Calculations on a Zn atom (neighbours O at 1.86, 2.07 and 2.10 Å; H at 1.59 Å; nearest metal Ga at 2.72 Å; 1.59 Å from the defect) at interstitial H (charge -1; as H on metal; nearest metals Zn at 1.6 Å, Zn at 1.7 Å, Ga at 2.5 Å, Ga at 2.8 Å and In at 3.5 Å) in amorphous InGaZnO4 with r2SCAN ΔSCF (remark: not checked against measurements; a learned potential made the glass; usually not the lowest form at this charge; includes a lasting rearrangement of the glass; without the cell's charged background, about 0.2 eV higher per unit of positive charge) yield a core-level Zn 2p binding-energy shift (relative to its element's mean in the defect-free film) of 0.52 eV.